First-principles data

vanadium ruthenium silicide (V3Ru4Si) (#166), (01-18) face by DFT-r2SCAN => γ_surf 2.51 J/m2
Zr4SiC3 (P63/mmc), (10-10) surface by DFT-r2SCAN => E_vac − E_F 3.28 eV
bismuth scandium sulfide (BiSc3S6) (#11) by DFT-HSE06 => calculated minimum direct energy gap 2.45 eV, bandgap calculated with spin–orbit coupling (SOC) 1.99 eV
intermetallic PtBe5 (#216), (111) face by DFT-r2SCAN => γ_surf 2.24 J/m2
KSnAs (P63mc), neutral Sn vacancy by r2SCAN+rVV10 => vacancy-induced change in total magnetic moment 1.24 μB
Ca2Ge3O8 (#12) by DFT-HSE06 => calculated minimum direct energy gap 5.41 eV, bandgap calculated with spin–orbit coupling (SOC) 5.09 eV, crystal density 4.68 g/cc, ΔE vs. competing phases 16 meV per atom
calcium copper oxide (CaCu6O8) (#225), native O interstitial by DFT-r2SCAN => O binding energy (one added atom) -0.86 eV, volume change on inserting one O atom -2.8 Å^3, total magnetic moment of the cell with one extra O atom relative to the pristine cell -1.88 μB, magnitude of the relaxation volume of a single O interstitial 2.85 Å^3
intermetallic IrZn15 (#187), Be interstitial by DFT-r2SCAN (remark: sensitive to the k-mesh, for that concentration alone) => Be binding energy (one added atom) -1.57 eV
scandium titanium boride (Sc17TiB36) (#166) by DFT-r2SCAN => calculated VBM–CBM gap 0.00 eV
hafnium nickel silicide (HfNi6Si4) (#166), (01-12) face, nonmagnetic calculation by DFT-PBEsol => γ_surf 1.97 J/m2
N2O3Zr3 (#63) by DFT-HSE06 => calculated VBM–CBM gap 4.08 eV
V4Ni5 (I4/mmm), (301) surface, no spin by DFT-r2SCAN => γ_surf 2.49 J/m2